Calculated properties

CsCdH (Cmcm) was studied in r2SCAN+rVV10, where its shortest Cd–H bond length equals 1.94 Å and its shortest Cs–H bond length equals 3.22 Å.
Pd3Pt2In2 (C2/m) was studied in r2SCAN meta-GGA, where its shortest Pd–In bond length equals 2.74 Å, its shortest Pt–Pt bond length equals 2.80 Å and its shortest Pd–Pd bond length equals 2.82 Å.
Within r2SCAN meta-GGA, Ga₄Pt₂Sr₃ (C2/m, no. 12) is found to have a shortest Pt–Ga bond length of 2.49 Å, a shortest Sr–Ga bond length of 3.30 Å and a shortest Sr–Pt bond length of 3.32 Å.
Within r2SCAN meta-GGA, SnAuMgSc (Pmmm, no. 47) is found to have a shortest Mg–Au bond length of 2.98 Å and a shortest Sc–Sn bond length of 2.98 Å.